Computed values

At the r2SCAN level, PrNi5P2 (space group Immm) (remark: 4f moments left out) shows a magnetic moment of 0.0 μB per atom.
According to r2SCAN, BaSb2 (space group I4/mmm) has a magnetic moment of 0.0 μB per atom.
At the r2SCAN+rVV10 level, InSnI3 (space group #161) shows a magnetic moment of 0.0 μB per atom.
At the optB86b-vdW level, Pt2Hg (space group #164) shows a magnetic moment of 0.0 μB per atom.